Ca3Ir4Sn13 (Pm-3n): theory against experiment

Band gap: calculated: r²SCAN 0.00 eV | lab: 0 eV (cP40, a metal, no gap)